DFT results

With r²SCAN+rVV10, we obtain for B34O9S28 in P3 a formation energy of -0.9 eV/atom.
Calculations on WCrO$_2$Cl$_4$ in C2/m with r²SCAN+U+rVV10 yield a bulk modulus of 45 GPa.